Computed values

cubic ZnO (F-43m), selenium-for-oxygen substitution, 1 in 16
functional: HSE12
calculated widest gap near the Fermi level: 2.505 eV
calculated gap between filled and empty levels: 2.505 eV
experiment: undoped ZnO (zinc blende, F-43m): band gap 3.27 eV

monoclinic Y2O3, cadmium-for-yttrium substitution (site 1 of 3), 1 in 18
functional: r2SCAN+rVV10
calculated widest gap near the Fermi level: 4.499 eV
calculated gap between filled and empty levels: 0.000 eV
experiment: undoped Y2O3 (cubic, Ia-3): band gap 5.6 eV

tetragonal MgHg3Se4 (I-42m)
functional: r2SCAN
calculated widest gap near the Fermi level: 0.294 eV
calculated gap between filled and empty levels: 0.294 eV

cubic MnHfF6 (Fm-3m), tantalum-for-hafnium substitution, 1 in 4
functional: HSE06
calculated widest gap near the Fermi level: 3.206 eV
calculated gap between filled and empty levels: 1.970 eV
net spin moment of the cell: 21 μB
largest spin moment on one atom: 4.665 μB

MgSiO3 post-perovskite (Cmcm), titanium-for-magnesium substitution, 1 in 10
functional: LDA
calculated widest gap near the Fermi level: 4.009 eV
calculated gap between filled and empty levels: 0.180 eV
experiment: undoped MgSiO3 (enstatite, Pbca): band gap 8.8 eV (300 K, normal-incidence specular reflectance)

triclinic Cd4Sn5GeO16 (P-1), neutral germanium self-interstitial, 26-atom cell
functional: PBEsol+D3(BJ)
calculated widest gap near the Fermi level: 0.622 eV
calculated gap between filled and empty levels: 0.622 eV

WMo4S4Se6, arsenic-for-sulfur substitution (site 4 of 4) in a sheet, 25% As
functional: HSE06
remark: doubtful: the k-mesh, or the interpolation on it, may be too coarse
calculated widest gap near the Fermi level: 1.185 eV
calculated gap between filled and empty levels: 0.000 eV
net spin moment of the cell: 0.000 μB

KAcCl4 (P4/mmm), Cs substituting for K, 1 in 4
functional: r2SCAN
calculated widest gap near the Fermi level: 5.056 eV
calculated gap between filled and empty levels: 5.056 eV

rhombohedral InAl7As8 (R3m)
functional: LDA
calculated widest gap near the Fermi level: 0.935 eV
calculated gap between filled and empty levels: 0.935 eV

BaAgAuSnSe4 (C2)
functional: DD-r2SCANH
calculated widest gap near the Fermi level: 1.450 eV
calculated gap between filled and empty levels: 1.450 eV

orthorhombic SrCaZnAs2 (Cmc2_1)
functional: MGGAC
calculated widest gap near the Fermi level: 1.484 eV
calculated gap between filled and empty levels: 1.484 eV

cubic CsRbTe (F-43m)
functional: r2SCAN
calculated widest gap near the Fermi level: 2.202 eV
calculated gap between filled and empty levels: 2.202 eV